First-principles data

At the r2SCAN meta-GGA level, a Sc dopant on a Si site (ScSi) in alpha-quartz SiO<sub>2</sub> in P3<sub>2</sub>21 (spin-polarized, total moment 2 μB at charge state +1 and 1 μB at charge state 0, not the lowest-energy structure but a metastable one at charge state +1) (remark: the same atoms are lower as another defect; one charge would lose its carrier to a band; from an extrapolated curve; such values missed their lab check) shows a relaxation energy (charge +1, from the geometry of charge 0) of 0.40 eV and a Huang Rhys factor (charge +1, from the geometry of charge 0) of 5.6.
According to DD-r2SCAN, an oxygen divacancy (VO–VO) in monoclinic Ga<sub>2</sub>O<sub>3</sub> (on O bonded to 3 Ga at 1.87 Å on average and O bonded to 3 Ga at 1.87 Å on average, magnetization 1 μB per cell at charge +1 and 0 μB per cell at charge 0, not the lowest-energy form at charge +1) (remark: one charge is never the lowest (negative U); such values missed their lab check) has a relaxation energy (charge +1, from the geometry of charge 0) of 1.35 eV, a Huang Rhys factor (charge +1, from the geometry of charge 0) of 44, an effective phonon energy (charge +1, along the +1/0 configuration coordinate) of 26 meV, a relaxation energy (charge 0, from the geometry of charge +1) of 1.50 eV, a Huang Rhys factor (charge 0, from the geometry of charge +1) of 41 and an effective phonon energy (charge 0, along the +1/0 configuration coordinate) of 32 meV.
At the DD-r2SCAN level, the N self-interstitial (N<sub>i</sub>) in beta-Si<sub>3</sub>N<sub>4</sub> (spin-polarized, total moment 0 μB at charge state -1 and 1 μB at charge state -2, not the lowest-energy structure but a metastable one at charge state -1) (remark: one charge is never the lowest (negative U); such values missed their lab check) shows a relaxation energy (charge -1, from the geometry of charge -2) of 2.41 eV, a Huang Rhys factor (charge -1, from the geometry of charge -2) of 48, an effective phonon energy (charge -1, along the -1/-2 configuration coordinate) of 47 meV, an effective phonon energy (charge -2, along the -1/-2 configuration coordinate) of 62 meV and an emission width at 0 K (hole capture at charge -2) of 0.65 eV.
At the HISS level, a Zn dopant on a Ga site (ZnGa) in wurtzite GaN in P6<sub>3</sub>mc (N↑ − N↓ equivalent to 1 μB at q = 0 and 0 μB at q = -1) (remark: from an extrapolated curve; such values missed their lab check) shows a relaxation energy (charge 0, from the geometry of charge -1) of 0.61 eV and a Huang Rhys factor (charge 0, from the geometry of charge -1) of 19.
According to r2SCAN meta-GGA, a C interstitial defect (C<sub>i</sub>) in monoclinic HfO<sub>2</sub> in P2<sub>1</sub>/c (spin-polarized, total moment 0 μB at charge state 0 and 1 μB at charge state -1, not the lowest-energy structure but a metastable one at charge state 0) (remark: one charge is never the lowest (negative U); such values missed their lab check) has a relaxation energy (charge 0, from the geometry of charge -1) of 1.42 eV, a Huang Rhys factor (charge 0, from the geometry of charge -1) of 43, an effective phonon energy (charge 0, along the 0/-1 configuration coordinate) of 29 meV, a relaxation energy (charge -1, from the geometry of charge 0) of 1.40 eV, a Huang Rhys factor (charge -1, from the geometry of charge 0) of 38 and an effective phonon energy (charge -1, along the 0/-1 configuration coordinate) of 33 meV.
According to r2SCAN meta-GGA, an In dopant on a Si site (InSi) in 4H-SiC in P6<sub>3</sub>mc (Si_h site, net magnetic moment 1 μB when the charge is 0 and 0 μB when it is -1) (remark: such values missed their lab check) has a relaxation energy (charge 0, from the geometry of charge -1) of 0.13 eV, a Huang Rhys factor (charge 0, from the geometry of charge -1) of 1.4, an effective phonon energy (charge 0, along the 0/-1 configuration coordinate) of 56 meV, a relaxation energy (charge -1, from the geometry of charge 0) of 0.15 eV, a Huang Rhys factor (charge -1, from the geometry of charge 0) of 1.6 and an effective phonon energy (charge -1, along the 0/-1 configuration coordinate) of 69 meV.
At the HSE06 hybrid DFT level, a Mn dopant on a La site (MnLa) in hexagonal La<sub>2</sub>O<sub>3</sub> (N↑ − N↓ equivalent to 2 μB at q = +2 and 3 μB at q = +1) (remark: one charge is never the lowest (negative U); such values missed their lab check) shows a relaxation energy (charge +2, from the geometry of charge +1) of 1.43 eV, a Huang Rhys factor (charge +2, from the geometry of charge +1) of 40, an effective phonon energy (charge +2, along the +2/+1 configuration coordinate) of 32 meV, a relaxation energy (charge +1, from the geometry of charge +2) of 1.58 eV, a Huang Rhys factor (charge +1, from the geometry of charge +2) of 45 and an effective phonon energy (charge +1, along the +2/+1 configuration coordinate) of 32 meV.
According to HISS, a S dopant on an O site (SO) in sapphire (Al<sub>2</sub>O<sub>3</sub>) (N↑ − N↓ equivalent to 0 μB at q = +4 and 1 μB at q = +3) (remark: it has rearranged away from the named sites; one charge is never the lowest (negative U); an unsure charge correction; such values missed their lab check) has a relaxation energy (charge +4, from the geometry of charge +3) of 3.06 eV, a Huang Rhys factor (charge +4, from the geometry of charge +3) of 48, an effective phonon energy (charge +4, along the +4/+3 configuration coordinate) of 60 meV, a relaxation energy (charge +3, from the geometry of charge +4) of 2.40 eV, a Huang Rhys factor (charge +3, from the geometry of charge +4) of 53 and an effective phonon energy (charge +3, along the +4/+3 configuration coordinate) of 41 meV.
According to r2SCAN meta-GGA, a B interstitial defect (B<sub>i</sub>) in diamond cubic Si (N↑ − N↓ equivalent to 1 μB at q = 0 and 0 μB at q = -1) (remark: one charge is never the lowest (negative U); such values missed their lab check) has a relaxation energy (charge 0, from the geometry of charge -1) of 0.21 eV, a Huang Rhys factor (charge 0, from the geometry of charge -1) of 9.9, an effective phonon energy (charge 0, along the 0/-1 configuration coordinate) of 22 meV, a relaxation energy (charge -1, from the geometry of charge 0) of 0.18 eV, a Huang Rhys factor (charge -1, from the geometry of charge 0) of 9.0 and an effective phonon energy (charge -1, along the 0/-1 configuration coordinate) of 21 meV.
According to DD-r2SCAN, a substitutional Mn atom (MnGe) in α-Ge (N↑ − N↓ equivalent to 4 μB at q = -1 and 5 μB at q = -2) (remark: such values missed their lab check) has a relaxation energy (charge -1, from the geometry of charge -2) of 0.05 eV, a Huang Rhys factor (charge -1, from the geometry of charge -2) of 4.4, an effective phonon energy (charge -1, along the -1/-2 configuration coordinate) of 10 meV, a relaxation energy (charge -2, from the geometry of charge -1) of 0.06 eV, a Huang Rhys factor (charge -2, from the geometry of charge -1) of 5.1 and an effective phonon energy (charge -2, along the -1/-2 configuration coordinate) of 11 meV.
According to DD-r2SCAN, a W dopant on a Zr site (WZr) in m-ZrO<sub>2</sub> (N↑ − N↓ equivalent to 2 μB at q = 0 and 3 μB at q = -1) (remark: from an extrapolated curve; such values missed their lab check) has a relaxation energy (charge -1, from the geometry of charge 0) of 1.33 eV and a Huang Rhys factor (charge -1, from the geometry of charge 0) of 45.
According to r2SCAN meta-GGA, a vacancy of O in InGaZnO4 in P2/m (with its cations ordered, on the O site with 3 In + 1 Zn neighbours at a mean 2.12 Å, net spin 1 μB at charge +1 and 0 μB at charge 0, in a metastable form at charge 0) (remark: one charge is never the lowest (negative U); such values missed their lab check) has a relaxation energy (charge +1, from the geometry of charge 0) of 1.07 eV and a relaxation energy (charge 0, from the geometry of charge +1) of 0.76 eV.
At the DD-r2SCAN level, Ag on Ti's site in rutile TiO2 in P42/mnm (net spin 0 μB at charge +1 and 1 μB at charge 0) (remark: the same atoms are lower as another defect; depends on the cell's size; such values missed their lab check) shows a relaxation energy (charge +1, from the geometry of charge 0) of 0.77 eV, a Huang Rhys factor (charge +1, from the geometry of charge 0) of 15, an effective phonon energy (charge +1, along the +1/0 configuration coordinate) of 43 meV, a relaxation energy (charge 0, from the geometry of charge +1) of 0.87 eV, a Huang Rhys factor (charge 0, from the geometry of charge +1) of 16 and an effective phonon energy (charge 0, along the +1/0 configuration coordinate) of 46 meV.
According to r2SCAN meta-GGA, the H–Sb complex (H<sub>i</sub>–Sb<sub>Si</sub>) in zincblende Si<sub>0.5</sub>Ge<sub>0.5</sub> (atomically ordered alloy, net magnetization 0 μB/cell (q = +2), 1 μB/cell (q = +1), metastable structure at q = +1) (remark: one charge is never the lowest (negative U); the pair isn't bound at some charges; such values missed their lab check) has a relaxation energy (charge +2, from the geometry of charge +1) of 0.06 eV, a Huang Rhys factor (charge +2, from the geometry of charge +1) of 2.9, an effective phonon energy (charge +2, along the +2/+1 configuration coordinate) of 21 meV, a relaxation energy (charge +1, from the geometry of charge +2) of 0.06 eV, a Huang Rhys factor (charge +1, from the geometry of charge +2) of 2.8 and an effective phonon energy (charge +1, along the +2/+1 configuration coordinate) of 20 meV.
According to HISS, a Sn dopant on an Al site (SnAl) in wurtzite AlN (N↑ − N↓ equivalent to 1 μB at q = 0 and 0 μB at q = -1) (remark: one charge is never the lowest (negative U); such values missed their lab check) has a relaxation energy (charge 0, from the geometry of charge -1) of 1.40 eV and a relaxation energy (charge -1, from the geometry of charge 0) of 1.58 eV.